Calculations on a vacancy on the germanium sublattice in zinc-blende SiGe in #216 (an ordered alloy, charge -2, spin 1, about D2d symmetry) with r2SCAN on HSE06 geometries (remark: a lower, rearranged state exists; the state is in doubt) yield a sum of Ge atomic spin populations of 0.64 electrons and a sum of Si atomic spin populations of 1.36 electrons.